Crystal; Symmetry; Method; Result
Hf6C; P-31m, no. 162; DFT (r2SCAN); "width of the hyperbolic range of photon energy 0.00 eV; chroma C* 2; lightness L* 78; redness a* -2; yellowness b* -0.4; least plasma energy over polarisations 2.18 eV"
Ca2GaGe; Amm2; G₀W₀@r2SCAN; "lifetime of electrons at 2 eV by G0W0 5.4 fs; inelastic mean free path of electrons at 2 eV by G0W0 2.7 nm; inelastic mean free path of electrons at 5 eV by G0W0 0.5 nm; lifetime of holes at 2 eV by G0W0 2.8 fs; inelastic mean free path of holes at 2 eV by G0W0 1.4 nm"